Computed values

r2SCAN meta-GGA gives Mn at the Σ19 (331)[1-10] symmetric tilt grain boundary in fcc Cu (substituting on the most compressed Cu site, one solute atom per 1.11 nm²) (remark: this method missed its lab check) a ΔE_seg (bulk Cu substitutional reference, negative = exothermic segregation) of 0.12 eV.